Simulation summary

Formula & Symmetry & Functional & Remark & Energy of mixing from LaAlO3 and LaGaO3 in the R-3c structure [meV/atom] \\
\hline
La2AlGaO6 & R-3 & DFT-r2SCAN & doubtful: the cell and its end members may not have kept one structure & 3.526 \\